Simulation summary

C1 W1 (space group P-6m2, No. 187), oxygen diffusing interstitially, O surrounded by 1 C and 1 W at the rate-determining saddle point for three-dimensional diffusion | r²SCAN | energy ħω of the lower of the two O modes transverse to the diffusion path (frozen lattice) 72 meV | vibrational quantum of O for the higher of two modes orthogonal to the reaction coordinate (rigid host) 109 meV